- tetragonal Ag4CuIn in P4/mmm, No. 123, point defect Pd_{Ag} (13-fold site), substitution level 1/16: r²SCAN lattice parameter along the a axis 2.994 Å, c lattice constant 11.44 Å, ⟨d_NN⟩ (dopant site, 13-fold coordination) 2.849 Å, change in average atomic volume -0.677 %
- rhombohedral Zr2Nb2C3 in R3m, No. 160, point defect V_{Nb}^{×} (3-fold site), 28 atoms per supercell: vdW-DF3-opt1 electronic density of states near the Fermi level (within about 0.4 eV) 0.451 states/eV per atom
- Mg3Sc6O in R-3m, neutral Sc-on-Mg antisite, 40-atom cell: r²SCAN electronic density of states near the Fermi level (within about 0.4 eV) 1.244 states/eV per atom
- Sc3Rh2Al in P4/mmm, (101) surface, 12.3 Å film: SG4 (remark: doubtful) electronic density of states near the Fermi level (within about 0.2 eV) 0.655 states/eV per atom
- cubic perovskite TlMnCl3 in Pm-3m: HSE06 calculated largest spacing between adjacent energy levels near the Fermi level 5.027 eV, calculated energy of the lowest unoccupied state relative to the highest occupied state 5.027 eV, maximum atom-resolved spin moment 4.581 μB [experiment: TlMnCl3 (phase not stated): ordered moment = 4.7 μB (for Mn, 4.2 K, neutron diffraction)]
- HfTaSi, thin film exposing the (001) face, ca. 7 Å thick, in the ordered crystal's own setting, outermost Hf sites occupied by Ti: LDA vacuum work function 4.14 eV
- orthorhombic ScZnIn2 in Cmcm, No. 63, (001) surface, 5.0 Å thick: r²SCAN+rVV10 (remark: doubtful) electronic density of states near the Fermi level (within about 0.2 eV) 0.666 states/eV per atom
- tetragonal VW2Ge3Si3 in I4mm, No. 107, (110) surface, 9.1 Å thick: WC vacuum work function 4.22 eV
- K2NiF4-type Ca2SiO4 in I4/mmm, (001) surface, 5.8 Å film: r²SCAN ionization potential 4.13 eV
- monoclinic MgAgCl3 in P2_1/m, No. 11: HSE06 electron effective mass m* 0.38 m₀
- monoclinic AuInSn in Cm, No. 8, point defect V_{Au}^{×} (site 1 of 4), 36-atom simulation cell, with respect to the elemental phases: PET-OMAD-S (machine-learned potential) formation enthalpy 0.99 eV
- In3AlGaP5 in Pm: GFN1-xTB (tight binding) volume 24.4 A^3/atom
- Sc3Cu2 in P4/mmm, (101) surface, 12.6 Å film: BEEF-vdW vacuum work function 3.76 eV
- orthorhombic Ti3HfCN3 in Amm2, No. 38, point defect V_{C}^{×}, 32 atoms per supercell: r²SCAN electronic density of states near the Fermi level (within about 0.4 eV) 0.379 states/eV per atom
- In5Al3P5As3 in P3m1, Se substituting for As (site 1 of 3), 1 in 9: PBEsol substitution energy E_sub 0.06 eV
- tetragonal ordered Rb0.8K0.2F in I4/mmm, No. 139, (100) surface, 3.9 Å thick: r²SCAN surface formation energy 0.34 J m⁻²